{"compound": "W-Ag-Co-Cu compound WAgCoCu", "space_group": "F4̄3m", "method": "DFT (PBEsol)", "remark": "doubtful", "net magnetic moment μ [μ_B/atom]": 0.20}
{"compound": "SnGe2SiO8", "space_group": "Cmmm", "method": "rigid-ion Morse (force field)", "G_VRH [GPa]": 149.2, "VRH Young's modulus [GPa]": 376.9, "Voigt-Reuss-Hill Poisson ratio ν_VRH": 0.263, "vL (polycrystal) [km/s]": 8.819, "transverse sound velocity vt of the polycrystalline aggregate [km/s]": 5.001, "Debye temperature (elastic) [K]": 775.1}
{"compound": "Ni-Au compound Ni₂Au", "space_group": "P3̄m1", "system": "in the Rh₂Au lattice", "method": "PET-OMat-S (machine-learned potential)", "incompressibility [GPa]": 64}
{"compound": "LiBi2NbO6", "space_group": "R3", "method": "PBE0", "calculated Eg^dir [eV]": 5.221}
{"compound": "LaB₄C₄", "space_group": "P6̄m2", "method": "MS1", "calculated energy gap [eV]": 0.00}
{"compound": "Au-Pd compound AuPd₄", "space_group": "I4/mmm", "method": "EAM (force field)", "V/N [Å3/atom]": 15.2}
{"compound": "Fe-Co-Ni compound Fe₂Co₅Ni", "space_group": "I4/mmm", "system": "-3% [001] uniaxial strain", "method": "DFT-LDA", "net magnetic moment μ [μ_B/atom]": 1.52}
{"compound": "Fe3CoN4", "space_group": "P-43m", "method": "HSE06 hybrid DFT", "remark": "doubtful: it includes the strain energy of another functional's geometry", "heat of formation [eV atom⁻¹]": 0.49}